| crystal | symmetry | method | result |
|---|---|---|---|
| BaAl₂HfO₆ | P2₁/m, no. 11 | HSE03 | calculated smallest direct gap 3.608 eV |
| Mo3Mn2Al6 | P-1 | DFT-PBE | largest single-site spin moment (m_max) 3.000 Bohr magnetons |